DFT results

With rev-vdW-DF2, we obtain for orthorhombic At1 I3 N4 Zr4 [Fmm2, no. 42] an E_mix (ref. ZrNAt and ZrNI, both Pmmn) of -0.051 meV per atom.